First-principles data

Q: What does DFT (r2SCAN) give for Bi_{As} (4-fold site) in La2Pd4As3Te [No. 115] (with 8.33% bismuth)?
A: The density of states within about 0.4 eV of the Fermi energy is 0.440 states/eV per atom.

Q: What does DFT-PBEsol give for Be2SnSiP4 (100) [No. 82] (10.5 Å thick)?
A: The surface formation energy is 1.17 J/m^2.

Q: What does vdW-DF3-opt1 give for Ru4Rh3Ni [P-6m2]?
A: The density of states within about 0.4 eV of the Fermi energy is 1.204 states/eV per atom.

Task: estimate the HSE06+D3(BJ) result for HfZrTiVTe8 [No. 8].
Answer: maximum atom-resolved spin moment 1.913 Bohr magnetons

Q: What does DFT-PBEsol give for Cl_{Te} in Pd6SnTe2 [No. 157] (1-in-12 replacement)?
A: The unit cell dimension a is 7.407 angstrom, the c-axis length is 3.247 angstrom, the ⟨dNN⟩ (dopant site, 11-fold coordination) is 2.881 angstrom and the lattice volume change on a per-atom basis is -0.567 %.

Q: What does DFT (r2SCAN) give for SnNi2SeS2 [C2/m]?
A: The bulk modulus is 54 GPa.

Task: estimate the DFT-PBEsol result for Cu2Ge (100) [No. 129] (9.2 Å thick).
Answer: vacuum work function 4.71 eV

Q: What does SCAN+rVV10 give for RuIrPd [No. 156]?
A: The density of states within about 0.2 eV of the Fermi energy is 1.016 states/eV per atom.

Task: estimate the r²SCAN+D3(BJ)-ATM result for Ca2AlF8 [No. 12].
Answer: volume per atom 12.5 A^3/atom

Q: What does DFT (r2SCAN) give for GdPt2Ge2 (100) [No. 129] (4.3 Å thick)?
A: The vacuum work function is 4.01 eV.

Task: estimate the TM result for Au8Cu6InGa [No. 65] (remark: doubtful: it includes the strain energy of another functional's geometry).
Answer: enthalpy of formation -0.08 eV/atom

Task: estimate the MS1 result for an isolated sheet of Sb2SeTe2 [No. 2] (1-layer slab).
Answer: ionisation energy 5.10 eV

Task: estimate the DFT-PBEsol result for neutral V_{Co} (4-fold site) in La2Co3PtAs4 [No. 115] (simulation box of 30 atoms).
Answer: mean outward NN displacement Δr around the defect 0.095 angstrom and largest host-atom relaxation distance 0.117 angstrom

Task: estimate the HISS result for LaPdSn2 (100) [No. 63] (11.2 Å thick).
Answer: density of states within about 0.2 eV of the Fermi energy 0.505 states/eV per atom

Task: estimate the DFT (r2SCAN) result for the (100) surface of Cu2NiO3 [Pmmn] (5.9 Å film) (remark: not the ground state).
Answer: vacuum work function 4.84 eV

Q: What does r²SCAN+SOC give for Si_{Ga} (3-fold site) in SrGa6 [No. 123] (1-in-24 replacement) (remark: doubtful: it includes the strain energy of another functional's geometry)?
A: The substitution energy E_sub is 0.62 eV.